Q: What does rev-vdW-DF2 give for the reaction SiH4* → SiH3* + H* on Si-terminated tetragonal MoSi2(112) precovered with 12.1 O per nm² (1.24 nm² cell) (remark: this method missed its lab check on clean surfaces' barriers; the layer has a lower arrangement that the search missed; the barrier may be too high, as the path starts above the reactants' lowest state; the surface itself rearranges; the layer rearranges into a higher form than its reference, and a lower one may exist; may include a further rebuilding of the surface)?
A: The ETS − E(gas-phase reactant) is 0.88 eV.

Q: What does RPBE//rev-vdW-DF2 give for the reaction SiHCl3* → SiHCl2* + Cl* on Si-terminated PtSi(011) (axes b < a < c) (remark: the saddle is mainly another motion than the bond's breaking)?
A: The ETS − E(gas-phase reactant) is 0.92 eV.

Q: What does optB88-vdW//rev-vdW-DF2 give for the reaction AlCpI2* → AlCpI* + I* on Al-terminated θ-CuAl2(001) (remark: the same calculation in rev-vdW-DF2 missed its lab check; the top lies below the separated reactants or products)?
A: The ETS − E(gas-phase reactant) is -2.08 eV.

Task: estimate the optB88-vdW//rev-vdW-DF2 result for the reaction MoCl5* → MoCl4* + Cl* on Mo(110) precovered with 10.7 NH per nm² (1.12 nm² cell) (remark: the same calculation in rev-vdW-DF2 missed its lab check on clean surfaces' barriers; the barrier may be too high, as the path starts above the reactants' lowest state; the layer rearranges into a higher form than its reference, and a lower one may exist).
Answer: ETS − E(gas-phase reactant) -1.69 eV